Formula	Space group	Case	Functional	Remark	Result
the reaction SiCl3I* → SiCl2I* + Cl* on Si-terminated IrSi(011) (axes b < a < c)	-	-	rev-vdW-DF2	not checked against measurements	reaction energy at infinite separation of the adsorbed species -1.77 eV
titanium nitride	#225	step edge parallel to [011] between (100) terraces, unreconstructed monolayer-high step on vicinal (9 -1 1) with 13.4 Å wide terraces, second most favorable edge termination in PBEsol at the midpoint of the chemical potential range, 3-fold Ti as its least coordinated atom, N-deficient by 0.5 atoms per step repeat compared with bulk plus terraces	r²SCAN+rVV10 on rescaled PBEsol geometries	this method missed its lab check; run without spin, though a magnetic state lies lower	step formation energy per period at chemical potentials midway between the elemental limits 1445 meV; formation energy per unit length of step edge (chemical potentials centered between the pure-element bounds) 482.6 meV/Å; E_step per period (Ti-rich, μ_Ti = μ of pure Ti) 422 meV; E_step per period (N-rich, μ_N = μ of pure N) 2468 meV
FeSi-type SbZr	-	at the r2SCAN equilibrium geometry	r²SCAN + spin-orbit coupling	-	ρ₀λ product (constant mean free path approximation) 19.4 ×10⁻¹⁶ Ω m²
gaseous RuH4⁻	-	doublet, anion of: ruthenium tetrahydride	ωB97X-D3(BJ)	-	minimum Ru–H distance between central atom and ligand 1.573 angstrom; maximum centre-to-ligand Ru–H distance 1.732 angstrom; smallest H–Ru–H valence angle 82 deg; max. bond angle H-Ru-H 135 deg
m-Hf0.5Zr0.5O2 (010) slab in vacuum (P21/c, 6 cation layers)	-	hafnium and zirconium occupying alternate planes, 3 H2O added to each face of the 27 Å² cell	LDA on r²SCAN+rVV10 geometries	the same calculation in r2SCAN+rVV10 missed its lab check	surface energy (mean of both faces, relative to the crystal and free H2O at 0 K) -1.09 J/m2; integral adsorption energy per H2O, starting from the uncovered film (negative for exothermic uptake) -1.516 eV
clean (0001) surface of ruthenium	-	reaction [CHO2]* + Ru(EtCp)2 → EtCp* + [CHO2]Ru(EtCp)* (Ru(EtCp)2 = bis(ethylcyclopentadienyl)ruthenium) at a full inhibitor layer of HCOOH (bound by HCOOH → CHO2* + ½ H2; 7.6 per nm²), 1.57 nm² slab cell, gas phase at 10 Pa	transition-state theory on r²SCAN+rVV10	not checked against measurements; from a constrained structure, not a true saddle; its electronic state is in doubt; the final products' energy is unknown; with estimated vibrations	log10 of the net turnover frequency in s⁻¹ at 150 °C, neglecting competing reactions -47.5; log10 of the net turnover frequency in s⁻¹ at 250 °C, neglecting competing reactions -38.8; log10 of the net turnover frequency in s⁻¹ at 350 °C, neglecting competing reactions -32.8
amorphous indium gallium zinc oxide with an atomic ratio of In:Ga:Zn = 1:1:2	-	Zn atom (bonded to 4 O; 3.42 Å from the defect) at an O vacancy (charge +2; the missing O was bonded to 2 In and 2 Zn; nearest metals Zn at 2.1 Å, In at 2.1 Å, In at 2.5 Å, Zn at 2.7 Å and Zn at 3.3 Å)	LAK on r²SCAN geometries	such values missed their lab check; a learned potential made the glass	C_Q(⁶⁷Zn) 28.8 MHz
the aqueous cleavage of the Si-H bond of SiH(SiH3)2-H (a cluster model of silicon) by HF	-	3 further explicit waters, etchant at 1 mol/L, associative path	PBE0-D3(BJ)/SMD//B3LYP-D4	this method missed its lab check	effective activation Gibbs energy at 25 °C (maximum rise above the lowest preceding minimum, reactants included) 84.2 kJ mol⁻¹; decadic logarithm of the Eyring–Polanyi rate per bond in s⁻¹ at 25 °C with etchant at 1 mol dm⁻³ -2.0
AsGeSe	#52	magnesium at an interstitial site	DD-RSH-CAM	this charge state isn't settled	distance between Mg and its nearest neighbor Se in the +2 charge state 2.56 angstrom; distance between Mg and its nearest neighbor Se in the 0 charge state 2.57 angstrom; distance between Mg and its nearest neighbor Se in the -2 charge state 2.58 angstrom
Hf[N(CH3)2]2 adsorbate on HfN(100) with mixed Hf/N termination	-	-	rev-vdW-DF2	the program warned about an electronic state	closest Hf(ads)–N(surf) contact 2.06 angstrom; shortest bond between an Hf atom of the adsorbate and an Hf atom of the surface 3.09 angstrom; closest N(ads)–Hf(surf) contact 2.38 angstrom; intramolecular Hf–N bond length of the adsorbed species 2.22 angstrom; intramolecular C–N bond length of the adsorbed species 1.47 angstrom
the reaction Al(acac)* → Al* + acac* on Al/Co-terminated CoAl(110)	-	acac: acetylacetonate	RPBE//rev-vdW-DF2	-	energy barrier for the surface reaction from the adsorbed initial state 2.57 eV
the gas-phase dissociative electron attachment e⁻ + Te(tBu)F → TeF⁻ + tBu	-	-	PBE0-D3(BJ)//ωB97X-D3(BJ)	not checked against measurements	thermochemical reaction threshold ΔE(0 K) -0.06 eV